Computed values

bare TiN(100) surface, surface N atom (bonded to 5 Ti, and to Si of the adsorbate; 0.3 Å above the adsorbate-free surface's top heavy atom) beside intact adsorbed SiMeCl3, surface coverage 0.86 nm⁻²
functional: r²SCAN on r²SCAN+rVV10 geometries
remark: at best metastable, as a reacted form is lower
ground-state partial charge on N from Bader analysis: -2.07 e
Bader atomic charge q(N) in the core-hole final state, hole charge counted: -1.65 e

hydroxyl-covered m-HfO2(-111) with terminal OH at 2.3/nm², bridging OH at 2.3/nm² and H2O at 2.3/nm², N atom (in C8H26N4Zr; bonded to 2 C and Zr; one of 2 alike) of reacted Zr(NMe2)4 (turned into C8H26N4Zr (with H2 from the slab, on O)), surface coverage 0.76 nm⁻²
functional: r²SCAN on r²SCAN+rVV10 geometries
remark: other products may be lower
ground-state partial charge on N from Bader analysis: -1.29 e
Bader atomic charge q(N) in the core-hole final state, hole charge counted: -1.21 e
adsorbate Bader electron gain in the core-hole state (overstates charge transfer): 0.14

amorphous SiO2 with 4.1 F per nm², N atom (in C8H24MoN4; bonded to 2 C and Mo, and to Si of the surface) of reacted Mo(NMe2)4 (inserted into a surface Si-O bond), coverage 0.69 per nm²
functional: r²SCAN on r²SCAN+rVV10 geometries
remark: one small patch, and a learned potential made the glass; the surface is metastable, as it has a lower form; other products may be lower
ground-state partial charge on N from Bader analysis: -1.54 e
Bader atomic charge q(N) in the core-hole final state, hole charge counted: -1.34 e
adsorbate Bader electron gain in the core-hole state (overstates charge transfer): 0.15

H-covered Ge(100)-p(2×1) with all dimers doubly occupied (one H per dimer Ge), N atom (in C6H18N3Sn; bonded to 2 C and Sn; one of 3 alike) of the adsorbed product of the step Ge-H* + Sn(NMe2)4 → Ge-Sn(NMe2)3* + HNMe2, surface coverage 0.78 nm⁻²
functional: r²SCAN on r²SCAN+rVV10 geometries
remark: the product may have lower forms
ground-state partial charge on N from Bader analysis: -1.27 e
Bader atomic charge q(N) in the core-hole final state, hole charge counted: -1.18 e
adsorbate Bader electron gain in the core-hole state (overstates charge transfer): 0.30

OH-terminated m-ZrO2(001) (7.5 bridging OH nm⁻²), N atom (in C12H29N3Ta; bonded to 2 C and Ta, and to Zr of the surface) of the adsorbed product of the step O-H* + Ta(NtBu)(NEt2)3 → O-Ta(NtBu)(NEt2)2* + HNEt2, surface coverage 0.93 nm⁻²
functional: r²SCAN on r²SCAN+rVV10 geometries
remark: the product may have lower forms
ground-state partial charge on N from Bader analysis: -1.27 e
Bader atomic charge q(N) in the core-hole final state, hole charge counted: -1.19 e
adsorbate Bader electron gain in the core-hole state (overstates charge transfer): 0.21

bare cubic TaN(100), distorted, N atom (bonded to H and 2 C, and to Ta of the surface) of intact adsorbed pyrrole, coverage 0.65 per nm²
functional: r²SCAN on r²SCAN+rVV10 geometries
remark: the thin slab distorts; the surface is metastable, as it has a lower form
ground-state partial charge on N from Bader analysis: -1.06 e
Bader atomic charge q(N) in the core-hole final state, hole charge counted: -1.12 e
adsorbate Bader electron gain in the core-hole state (overstates charge transfer): 0.57

bare (010) β-Ga2O3, N atom (bonded to 2 C and Hf, and to Ga of the surface; N-C 1.49 to 1.50 Å, N-Hf 2.22 Å, N-surface Ga 2.02 Å) of intact adsorbed Hf(NMe2)4, surface coverage 0.73 nm⁻²
functional: r²SCAN on r²SCAN+rVV10 geometries
remark: the surface is metastable, as it has a lower form; partly dissociated, with a bond stretched by over 18%; a bond of the surface opens
ground-state partial charge on N from Bader analysis: -1.26 e
Bader atomic charge q(N) in the core-hole final state, hole charge counted: -1.19 e
adsorbate Bader electron gain in the core-hole state (overstates charge transfer): 0.28

h-BN [P63/mmc], Be on B's site next to Si on B's site, at the measured lattice, charge 0
functional: r2SCAN
net atomic charge from Bader analysis for one N atom 0.9 Å from the center of the defect: -2.28 e
q_Bader(N) averaged over 2 atoms 2.0 Å from the defect center: -2.25 e
q_Bader(B) averaged over 2 atoms 2.3 Å from the defect center: 2.23 e
net atomic charge from Bader analysis for one N atom 2.7 Å from the center of the defect: -2.29 e
net atomic charge from Bader analysis for one B atom 2.8 Å from the center of the defect: 2.22 e
q_Bader(N) averaged over 2 atoms 2.8 Å from the defect center: -2.25 e

TaN(001)/m-HfO2(001)/TaN(001) stack, N atom (bonded to 1 Al at 1.86 Å and 3 Ta at 2.11 to 2.34 Å; bonded to the added Al; in the electrode's outer plane) at Al on Ta's site (0.3 Å outside the electrode's outer plane) in a stack
functional: r2SCAN
remark: one small model of the interface; the stack has a lower, rebuilt form; includes a wider rearrangement of the stack
Bader partial charge q of nitrogen (ground state): -1.92 e

bare (111)-oriented aluminum surface, N atom (bonded to N, and to 3 Al of the surface) of intact adsorbed N2O, surface coverage 0.91 nm⁻²
functional: r²SCAN on r²SCAN+rVV10 geometries
remark: at best metastable, as a reacted form is lower
ground-state partial charge on N from Bader analysis: -1.50 e
Bader atomic charge q(N) in the core-hole final state, hole charge counted: -1.30 e
adsorbate Bader electron gain in the core-hole state (overstates charge transfer): 0.69

β-Si3N4(0001) with 6.0 NH2 and 6.0 NH per nm², surface N atom (bonded to H and Si, and to Sb of the adsorbate; accepting an H bond from N, donating an H bond to N; level with the adsorbate-free surface's top heavy atom) beside the adsorbed product of the step N-H* + Sb(OEt)3 → N-Sb(OEt)2* + EtOH, coverage 0.67 per nm²
functional: r²SCAN on r²SCAN+rVV10 geometries
remark: the product may have lower forms
ground-state partial charge on N from Bader analysis: -1.75 e

bare Mo(110), N atom (bonded to 2 C and Zr) of intact adsorbed Zr(NEtMe)4, coverage 0.65 per nm²
functional: r²SCAN on r²SCAN+rVV10 geometries
ground-state partial charge on N from Bader analysis: -1.29 e